Q: What does r2SCAN+rVV10 with HSE06 band edges give for an orthorhombic CsS (101)/cubic InAs (110) stack, coincidence cell 2?
A: The hole barrier from CsS into InAs is 0.742 eV and the electron barrier from InAs into CsS is 3.15 eV.

Task: estimate the r2SCAN+rVV10 result for P63/mmc V2GaC(0001) on C2/m As2Te3(100).
Answer: d_min (film–substrate) 2.44 Å and interface dipole 0.544 eV

Q: What does r2SCAN+rVV10 give for rhombohedral AlF3 (11-20) with a cubic HfO2 (110) overlayer?
A: The ideal work of separation (W_sep) is 1.89 J/m², the d_min (film–substrate) is 1.88 Å and the interface dipole is -4.36 eV.

Task: estimate the r2SCAN+rVV10 with HSE06 band edges result for Pnma NiGe(001) on Pbcn Rh2O3(100) (remark: this method failed a lab check: a barrier's change between two metals on one substrate).
Answer: electron injection barrier 1.16 eV and hole injection barrier 1.41 eV

Task: estimate the r2SCAN+rVV10 with HSE06 band edges result for monoclinic CuAl (11-2)/pyrochlore-type La2Zr2O7 (110) (remark: this method failed a lab check: a barrier's change between two metals on one substrate).
Answer: electron injection barrier 1.48 eV and hole injection barrier 4.06 eV

Task: estimate the r2SCAN+rVV10 result for monolayer PtTe2 on Ir(100) (remark: the sheet didn't stay whole).
Answer: unrelaxed separation energy per unit area 2.21 J/m², interlayer spacing at the contact 2.36 Å, WF of the contact 5.75 eV and E_vac(with sheet) − E_vac(without sheet) -1.00 eV

Q: What does r2SCAN+rVV10 give for cubic RuSe2 (100) with a cubic CdSe (100) overlayer?
A: The ideal work of separation (W_sep) is 0.916 J/m², the d_min (film–substrate) is 2.66 Å and the interface dipole is -0.875 eV.

Q: What does HSE give for BeGeAs2 (space group I-42d)?
A: The computed minimum direct energy gap is 1.71 eV.

Q: What does r2SCAN+rVV10 give for chalcopyrite CuBS2 (101) with a cubic LiCl (100) overlayer?
A: The ideal work of separation (W_sep) is 0.355 J/m², the d_min (film–substrate) is 2.37 Å and the interface dipole is -1.43 eV.

Q: What does r2SCAN+rVV10 give for P63/mmc TaS2(0001) on Fd-3m PrPt2(111)?
A: The ideal work of separation (W_sep) is 2.58 J/m², the d_min (film–substrate) is 2.53 Å and the contact potential difference Φ(TaS2) − Φ(PrPt2) is 2.02 eV.

Task: estimate the r2SCAN+rVV10 with HSE06 band edges result for P42/nmc HfO2(001) on Cmc21 Si2N2O(110).
Answer: hole barrier from HfO2 into Si2N2O -1.31 eV and electron barrier from Si2N2O into HfO2 -1.66 eV

Task: estimate the r2SCAN+rVV10 result for emplectite BiCuS2 (001) with a hexagonal AlB2 (10-12) overlayer (remark: this method failed a lab check: work of separation).
Answer: ideal work of separation (W_sep) 1.72 J/m²

Q: What does r2SCAN+rVV10 give for R-3m Bi2Te2Se(0001) on Fm-3m Xe(111)?
A: The ideal work of separation (W_sep) is 0.162 J/m², the d_min (film–substrate) is 4.35 Å and the interface dipole is 0.128 eV.

Task: estimate the r2SCAN+rVV10 result for Fd-3m La2Zr2O7(110) on F-43m GaAs(110).
Answer: ideal work of separation (W_sep) 0.822 J/m², d_min (film–substrate) 1.90 Å and interface dipole -1.84 eV

Q: What does r²SCAN give for In in contact with ZnTe (001)?
A: The specific interface energy γi is 0.126 J/m².

Q: What does r²SCAN give for Tc3Al/a-SiO2 (remark: a learned potential made the glass)?
A: The metal gate effective work function is 4.23 eV, the metal work function after separation from the dielectric is 4.28 eV and the unrelaxed interfacial separation energy per unit area is 1.05 J/m².